O impurity at the fcc Rh Σ9 (221)[1-10] symmetric tilt GB, interstitial, 4.62 solute atoms per nm²
functional: DFT (r2SCAN)
remark: the solute changed the boundary's structure
d_min(O-Rh): 1.91 Å
Bader charge on the oxygen solute: -0.85 e
increase in normal expansion over the pure, solute-free grain boundary: 0.35 Å